With HSE06 on r2SCAN geometries, we obtain for an In atom (bonded to 6 O; 2.94 Å from the defect) at an O vacancy holding one H (charge -1; as H on metal; the missing O was bonded to 2 Ga and 1 Zn; nearest metals Zn at 1.5 Å, Ga at 1.7 Å, Ga at 2.1 Å, In at 3.3 Å and In at 3.8 Å) in a-InGaZnO4 (low density, 5.24 g/cc) (remark: such values missed their lab check, which had only other elements; a learned potential made the glass; metals trap two of the electrons, and in HSE06 such forms are almost never as stable as charge +1) a quadrupole coupling C_Q of ¹¹⁵In of -270 MHz.

Calculations on an In atom (bonded to 6 O; 2.83 Å from the defect) at interstitial H (charge +1; as a hydroxyl; nearest metals Zn at 2.3 Å, Zn at 2.6 Å, Zn at 2.6 Å, In at 2.7 Å and In at 2.8 Å) in amorphous indium gallium zinc oxide with an atomic ratio of In:Ga:Zn = 1:1:2 with r²SCAN (remark: such values missed their lab check, which had only other elements; a learned potential made the glass) yield a quadrupole coupling C_Q of ¹¹⁵In of 238 MHz and a field-gradient asymmetry η of 0.43.

With HSE06 on r2SCAN geometries, we obtain for an In atom (bonded to 6 O; 2.56 Å from the defect) at an O vacancy holding two H (charge +2; as one H on metal and a hydroxyl; the missing O was bonded to 2 In, 1 Ga and 1 Zn; nearest metals In at 2.1 Å, Zn at 2.2 Å, In at 2.2 Å, Ga at 2.4 Å and Ga at 3.7 Å) in amorphous indium gallium zinc oxide with an atomic ratio of In:Ga:Zn = 10:1:1 (remark: such values missed their lab check, which had only other elements; a learned potential made the glass) a quadrupole coupling C_Q of ¹¹⁵In of 241 MHz.

Calculations on an In atom (bonded to 6 O; 2.76 Å from the defect) at interstitial H (charge +1; as a hydroxyl; nearest metals Ga at 2.4 Å, In at 2.7 Å, In at 2.8 Å, Ga at 3.1 Å and Ga at 3.3 Å) in amorphous indium gallium oxide with an atomic In:Ga ratio of 1:1 with r²SCAN (remark: such values missed their lab check, which had only other elements; a learned potential made the glass) yield a quadrupole coupling C_Q of ¹¹⁵In of -59 MHz and a field-gradient asymmetry η of 0.83.

With r²SCAN, we obtain for an In atom (bonded to 7 O; to 6 O without the defect; 3.54 Å from the defect) at interstitial H (charge -1; as a hydroxyl; nearest metals In at 2.6 Å, In at 2.6 Å, In at 2.6 Å, In at 2.8 Å and In at 3.1 Å) in amorphous indium gallium oxide with an atomic In:Ga ratio of 3:1 (remark: such values missed their lab check, which had only other elements; a learned potential made the glass; it may ionize in a larger cell; metals trap two of the electrons, and in HSE06 such forms are almost never as stable as charge +1; includes a lasting rearrangement of the glass) a quadrupole coupling C_Q of ¹¹⁵In of 156 MHz and a field-gradient asymmetry η of 0.64.

With LAK on r2SCAN geometries, we obtain for an In atom (bonded to 5 O; 3.74 Å from the defect) at an O vacancy (charge 0; the missing O was bonded to 2 Ga and 1 Zn; nearest metals Ga at 1.4 Å, Ga at 1.5 Å, Zn at 2.1 Å, Ga at 2.8 Å and Ga at 3.7 Å) in amorphous indium gallium zinc oxide with an atomic ratio of In:Ga:Zn = 2:1:1 (remark: such values missed their lab check, which had only other elements; a learned potential made the glass) a quadrupole coupling C_Q of ¹¹⁵In of 113 MHz.

Calculations on an In atom (bonded to 5 O; to 6 O without the defect; 2.44 Å from the defect) at an O vacancy (charge +2; the missing O was bonded to 2 In and 2 Zn; nearest metals In at 2.4 Å, Zn at 2.7 Å, In at 2.8 Å, Zn at 3.2 Å and In at 3.6 Å) in amorphous indium gallium zinc oxide with an atomic ratio of In:Ga:Zn = 2:1:2 with LAK on r2SCAN geometries (remark: such values missed their lab check, which had only other elements; a learned potential made the glass; includes a lasting rearrangement of the glass) yield a quadrupole coupling C_Q of ¹¹⁵In of -220 MHz.

Calculations on an In atom (bonded to 6 O; 2.68 Å from the defect) at an O vacancy holding two H (charge +2; as one H on metal and a hydroxyl; the missing O was bonded to 2 In and 2 Zn; nearest metals In at 2.0 Å, Zn at 2.1 Å, In at 2.7 Å, Zn at 3.3 Å and Zn at 3.4 Å) in amorphous indium zinc oxide with an atomic In:Zn ratio of 2:1 with LAK on r2SCAN geometries (remark: such values missed their lab check, which had only other elements; a learned potential made the glass) yield a quadrupole coupling C_Q of ¹¹⁵In of -130 MHz.

Calculations on an In atom (bonded to 6 O at 2.09 to 2.52 Å) in amorphous indium zinc oxide with an atomic In:Zn ratio of 1:2 (quenched sample no. 1, free of defects) with r2SCAN with semicore states (remark: such values missed their lab check, which had only other elements; a learned potential made the glass) yield a quadrupole coupling C_Q of ¹¹⁵In of 331 MHz.

Calculations on an In atom (bonded to 4 O; 3.88 Å from the defect) at an O vacancy holding one H (charge +1; as H on metal; the missing O was bonded to 1 In, 1 Ga and 1 Zn; nearest metals Ga at 1.8 Å, Zn at 2.0 Å, In at 2.5 Å, Zn at 3.3 Å and In at 3.8 Å) in amorphous indium gallium zinc oxide with an atomic ratio of In:Ga:Zn = 5:1:6 with r²SCAN (remark: such values missed their lab check, which had only other elements; a learned potential made the glass) yield a quadrupole coupling C_Q of ¹¹⁵In of 276 MHz and a field-gradient asymmetry η of 0.74.

Calculations on an In atom (bonded to 6 O; 3.12 Å from the defect) at interstitial H (charge +1; as a hydroxyl; nearest metals In at 2.5 Å, Zn at 2.6 Å, In at 2.8 Å, In at 2.8 Å and Zn at 2.8 Å) in amorphous indium gallium zinc oxide with an atomic ratio of In:Ga:Zn = 3:1:1 with LAK on r2SCAN geometries (remark: such values missed their lab check, which had only other elements; a learned potential made the glass; includes a lasting rearrangement of the glass) yield a quadrupole coupling C_Q of ¹¹⁵In of -115 MHz.

With r²SCAN, we obtain for an In atom (with a share of the trapped electrons; neighbours O at 2.14, 2.15, 2.21 and 2.41 Å; nearest metal Ga at 2.67 Å; 1.85 Å from the defect) at an O vacancy holding one H (charge -1; as H on metal; the missing O was bonded to 2 In and 1 Ga; nearest metals Ga at 1.6 Å, In at 1.9 Å, In at 2.3 Å, In at 3.2 Å and Zn at 3.3 Å) in amorphous indium gallium zinc oxide with an atomic ratio of In:Ga:Zn = 1:2:1 (remark: such values missed their lab check, which had only other elements; a learned potential made the glass; metals trap two of the electrons, and in HSE06 such forms are almost never as stable as charge +1) a quadrupole coupling C_Q of ¹¹⁵In of -290 MHz and a field-gradient asymmetry η of 0.25.

Calculations on an In atom (bonded to 6 O at 2.12 to 2.63 Å) in amorphous indium gallium zinc oxide with an atomic ratio of In:Ga:Zn = 2:2:1 (quenched sample no. 4, free of defects) with r2SCAN with semicore states (remark: such values missed their lab check, which had only other elements; a learned potential made the glass) yield a quadrupole coupling C_Q of ¹¹⁵In of 315 MHz.

Calculations on an In atom (bonded to 5 O; 3.55 Å from the defect) at interstitial H (charge -1; as a hydroxyl; nearest metals Zn at 2.5 Å, In at 2.8 Å, In at 2.8 Å, Ga at 3.0 Å and Ga at 3.1 Å) in amorphous indium gallium zinc oxide with an atomic ratio of In:Ga:Zn = 4:1:1 with HSE06 on r2SCAN geometries (remark: such values missed their lab check, which had only other elements; a learned potential made the glass; it may ionize in a larger cell; metals trap two of the electrons, and in HSE06 such forms are almost never as stable as charge +1) yield a quadrupole coupling C_Q of ¹¹⁵In of -247 MHz.

With r²SCAN, we obtain for an In atom (bonded to 5 O at 2.05 to 2.40 Å) in amorphous indium zinc oxide with an atomic In:Zn ratio of 1:3 (quenched sample no. 2, free of defects) (remark: such values missed their lab check, which had only other elements; a learned potential made the glass) a quadrupole coupling C_Q of ¹¹⁵In of -166 MHz and a field-gradient asymmetry η of 0.65.

Calculations on an In atom (bonded to 5 O at 2.06 to 2.35 Å) in amorphous indium gallium zinc oxide with an atomic ratio of In:Ga:Zn = 5:1:3 (quenched sample no. 4, free of defects) with HSE06 on r2SCAN geometries (remark: such values missed their lab check, which had only other elements; a learned potential made the glass) yield a quadrupole coupling C_Q of ¹¹⁵In of 168 MHz.

Calculations on an In atom (bonded to 6 O; 2.51 Å from the defect) at interstitial H (charge -1; as a hydroxyl; nearest metals In at 2.4 Å, In at 2.5 Å, In at 2.6 Å, In at 2.8 Å and In at 3.1 Å) in In2O3 (amorphous) with r²SCAN (remark: such values missed their lab check, which had only other elements; a learned potential made the glass; the structure isn't a minimum in HSE06; metals trap two of the electrons, and in HSE06 such forms are almost never as stable as charge +1; includes a lasting rearrangement of the glass) yield a quadrupole coupling C_Q of ¹¹⁵In of 200 MHz and a field-gradient asymmetry η of 0.59.

With HSE06 on r2SCAN geometries, we obtain for an In atom (bonded to 5 O; 2.92 Å from the defect) at an O vacancy (charge +2; the missing O was bonded to 1 In, 1 Ga and 1 Zn; nearest metals Zn at 2.4 Å, In at 2.9 Å, Ga at 3.2 Å, Ga at 3.3 Å and Ga at 3.4 Å) in amorphous indium gallium zinc oxide with an atomic ratio of In:Ga:Zn = 1:3:2 (remark: such values missed their lab check, which had only other elements; a learned potential made the glass) a quadrupole coupling C_Q of ¹¹⁵In of 475 MHz.

Calculations on an In atom (bonded to 6 O; to 5 O without the defect; 2.67 Å from the defect) at interstitial H (charge -1; as a hydroxyl; nearest metals Zn at 2.5 Å, In at 2.5 Å, Zn at 2.6 Å, Zn at 2.6 Å and In at 2.7 Å) in amorphous In-Ga-Zn oxide (In:Ga:Zn = 1:1:4) with HSE06 on r2SCAN geometries (remark: such values missed their lab check, which had only other elements; a learned potential made the glass; it may ionize in a larger cell; metals trap two of the electrons, and in HSE06 such forms are almost never as stable as charge +1; includes a lasting rearrangement of the glass) yield a quadrupole coupling C_Q of ¹¹⁵In of 90 MHz.

With r²SCAN, we obtain for an In atom (bonded to 5 O and 1 H; to 6 O without the defect; 1.84 Å from the defect) at an O vacancy holding two H (charge 0; as two H on metals; the missing O was bonded to 4 In and 1 Zn; nearest metals Zn at 1.7 Å, In at 2.4 Å, In at 2.6 Å, In at 2.7 Å and In at 2.7 Å) in amorphous indium zinc oxide with an atomic In:Zn ratio of 5:1 (remark: such values missed their lab check, which had only other elements; a learned potential made the glass) a quadrupole coupling C_Q of ¹¹⁵In of -353 MHz and a field-gradient asymmetry η of 0.48.

Calculations on an In atom (bonded to 5 O at 2.02 to 2.30 Å) in amorphous indium gallium zinc oxide with an atomic ratio of In:Ga:Zn = 3:1:2 (quenched sample no. 1, free of defects) with LAK on r2SCAN geometries (remark: such values missed their lab check, which had only other elements; a learned potential made the glass) yield a quadrupole coupling C_Q of ¹¹⁵In of -251 MHz.

With HSE06 on r2SCAN geometries, we obtain for an In atom (bonded to 5 O; 3.65 Å from the defect) at an O vacancy holding two H (charge 0; as two H on metals; the missing O was bonded to 1 In, 1 Ga and 2 Zn; nearest metals Ga at 1.9 Å, Zn at 2.1 Å, Zn at 2.1 Å, In at 2.4 Å and Zn at 3.3 Å) in amorphous In-Ga-Zn oxide (In:Ga:Zn = 2:1:3) (remark: such values missed their lab check, which had only other elements; a learned potential made the glass; the sign means little, as η is near 1) a quadrupole coupling C_Q of ¹¹⁵In of 166 MHz.